Simulation summary

Compound, Space group, System, Theory, Remark, ΔH_f [eV per atom]
rhombohedral In2GaAlP4, No. 160, -, rSCAN, doubtful: it includes the strain energy of another functional's geometry, -0.47
rhombohedral CoAg2Al2, No. 166, FM spin arrangement, LDA, doubtful: it includes the strain energy of another functional's geometry, -0.13
tetragonal WPdGe, No. 129, -, TPSS, doubtful: it includes the strain energy of another functional's geometry, 0.02
tetragonal Pb2SnTiO6, No. 107, -, PW91, doubtful: it includes the strain energy of another functional's geometry, -1.83
tetragonal Ba3Zr2O7, No. 139, -, LAK, doubtful: it includes the strain energy of another functional's geometry, -3.52
trigonal Hf2TiC2N, No. 156, -, PBE, -, -1.24
monoclinic Nb3WO8, No. 12, -, r2SCAN+D3(BJ)-ATM, doubtful: it includes the strain energy of another functional's geometry, -2.57
hexagonal WAsBr, No. 187, -, PBEsol, doubtful: it includes the strain energy of another functional's geometry, 0.17
cubic Sc3BSn, No. 221, -, PET-OMat-S (machine-learned potential), -, -0.61
ZnAl2CGe, P3m1, -, WC, doubtful: it includes the strain energy of another functional's geometry, 0.34
tetragonal HfGeO4, No. 115, -, LDA, doubtful: it includes the strain energy of another functional's geometry, -2.74
trigonal Pb2FeSe2Te, No. 156, -, r²SCAN, doubtful: it includes the strain energy of another functional's geometry, -0.35
monoclinic Pt2AgCu3, No. 6, -, RPBE, -, -0.06
rhombohedral LiAgSb2O6, No. 155, -, MACE-MPA-0 (machine-learned potential), -, -1.40
half-Heusler MnPtSb, -, -, SevenNet-0 (machine-learned potential), -, -0.38
cubic SrCdDySbO6, No. 216, -, SevenNet-0 (machine-learned potential), -, -2.15